Computed values

Task: estimate the DFT (r2SCAN) result for N on O's site in rhombohedral LaAlO3 [R-3c].
Answer: nearest-neighbour distance d_NN of N (neighbour: O), charge +3 1.46 angstrom, displacement of N from the lattice site in charge state +3 1.36 angstrom, nearest-neighbour distance d_NN of N (neighbour: Al), charge +1 1.97 angstrom, displacement of N from the lattice site in charge state +1 0.06 angstrom, nearest-neighbour distance d_NN of N (neighbour: Al), charge 0 1.94 angstrom and displacement of N from the lattice site in charge state 0 0.01 angstrom